DFT results

r2SCAN+D3(BJ) run on BiVC2 (space group #186) finished: ΔE_f = 0.8 eV per atom
PBE+U run on RbKFeF4 (space group #123) finished: ΔE_f = -2.9 eV per atom